Simulation summary

Crystal & Space group & System & Functional & Remark & Result \\
\hline
InGaSSe & Pmn2₁ & under biaxial strain of +2% in the (001) plane & r2SCAN & - & largest S–ligand distance in the first coordination shell 2.539 angstrom; ε_⊥ (normal to the (001) plane) -0.605 % \\
Rh₂Cu₃Pt₃ & C222 & - & LDA & doubtful: it includes the strain energy of another functional's geometry & E_f 0.02 eV atom⁻¹ \\
Sc₄ZrAg & P4/mmm & - & MACE-MPA-0 (machine-learned potential) & without LO-TO splitting & highest phonon wavenumber at q = 0 (without LO–TO splitting) 166 1/cm \\
cadmium tin arsenide (CdSnAs₂) & Ama2 & - & SevenNet-l3i5 (machine-learned potential) & - & energy relative to the I-42d ordering 24.84 meV atom⁻¹ \\
TiMo₅Al₂ & P-4m2 & - & HSE06 & - & lowest optical phonon frequency at Γ (imaginary shown as negative) 152.3 1/cm \\
Y3RuSn3Ge2 & P-62m & - & PBEsol+DMFT & - & largest lasting magnetic moment of any d shell in the paramagnetic regime 0.053 μB; highest instantaneous on-site magnetic moment of the d electrons 1.436 μB; quasiparticle mass enhancement factor m*/m_b 1.025 \\
Co₂GaGe & Fm-3m & +2.25% axial strain along [111] at fixed cross-section & WC & - & computed energy gap 0.00 eV \\
WCu4 & I4/m & - & r2SCAN & doubtful: it includes the strain energy of another functional's geometry & E_f 0.41 eV atom⁻¹ \\
Ti3Ru & Fm-3m & - & LDA & - & net magnetic moment μ 0.00 μ_B/atom \\
PdCo₂PtSn₂ & P3m1 & - & LDA & - & density of states N(E) averaged over approximately E_F ± 0.2 eV 0.840 states/eV per atom; spin polarization near the Fermi level -13.76 %; largest on-site spin moment 0.163 μB \\
Ba3Al2In4 & C2/m & - & PBEsol & - & volume 31.0 Å³ per atom \\
Sc2H2FBr3 & P3m1 & - & MN12-SX & - & computed energy gap 4.15 eV \\
W₅Mn₃ & I4/mmm & - & PBEsol & doubtful & bulk modulus B 296 GPa \\
CaFe₇O₁₂ & Im-3 & keeping the CaZn₇O₁₂ lattice & PBEsol & - & R(589 nm) 31.90 %; refractive index at 589 nm 2.135; extinction coefficient κ (λ = 589 nm) 1.647; refractive index at 193 nm 1.330; extinction coefficient κ (λ = 193 nm) 1.211 \\
Ag₂HgSiS₄ & Pmn2₁ & under biaxial strain of -4.5% in the (001) plane & MGGAC & - & median energy of optical transitions 6.370 eV \\
SrV₂MoO₈ & C2/m & (010)-plane biaxial strain: -2.25%, cell clamped out of plane & PBEsol+DMFT & - & computed energy gap 0.00 eV \\